Computed values

Task: estimate the r²SCAN result for diffusion of magnesium in bulk molybdenum (remark: this method missed its lab check).
Answer: excess energy of Mg on a substitutional site over the most favorable Mg configuration there 0.00 eV and relative energy of the substitutional Mg–vacancy pair on Mo sites, referenced to the most stable Mg state there 2.92 eV

Task: estimate the GGA-PBEsol result for Mg diffusion along the Σ17 (410)[001] symmetric tilt grain boundary in fcc Cu (remark: the same calculation in r2SCAN missed its lab check).
Answer: excess energy of Mg on a substitutional site over the most favorable Mg configuration there 0.00 eV, relative energy of the substitutional Mg–vacancy pair on Cu sites, referenced to the most stable Mg state there 0.48 eV and interstitial or interstitialcy Mg defect energy, with the most stable Mg state there as zero 0.35 eV

Q: What does r²SCAN give for Mg diffusion along the Σ9 (221)[1-10] STGB in fcc Al (remark: this method missed its lab check)?
A: The excess energy of Mg on a substitutional site over the most favorable Mg configuration there is 0.00 eV, the relative energy of the substitutional Mg–vacancy pair on Al sites, referenced to the most stable Mg state there is 0.08 eV and the interstitial or interstitialcy Mg defect energy, with the most stable Mg state there as zero is 0.78 eV.